| compound | space group | system | functional | remark | nearest-neighbour Br–B distance, charge state -2 [Å] | distance of the Br atom from the lattice site, charge -2 [Å] | nearest-neighbour Br–B distance, charge state -3 [Å] | distance of the Br atom from the lattice site, charge -3 [Å] |
|---|---|---|---|---|---|---|---|---|
| boron carbide | Cm | bromine substituting for carbon, Wyckoff 2a site, 4-fold coordinated by B, mean neighbour distance 1.56 Å | HSE06 hybrid DFT | this charge state isn't settled | 1.94 | 0.41 | 1.94 | 0.42 |